First-principles data

* AgHg2GaS4 [I-4], no spin: r²SCAN+rVV10 energy of formation -0.4 eV per atom
* Zr8In [Cmcm]: r²SCAN+rVV10 energy of formation -0.1 eV per atom
* NiP [Pbca]: r²SCAN energy of formation -0.5 eV per atom
* MgZnTeSe [R3m]: r²SCAN energy of formation -1.0 eV per atom
* ScU$_4$N$_5$ [R-3m]: r²SCAN energy of formation -1.6 eV per atom
* Nb$_3$SiN [Cmcm]: r²SCAN energy of formation -0.9 eV per atom
* Ta$_2$Te$_3$ [C2/m]: r²SCAN+D4 energy of formation -0.4 eV per atom
* Fe9Co7 [Pm-3m]: r²SCAN energy of formation -0.2 eV per atom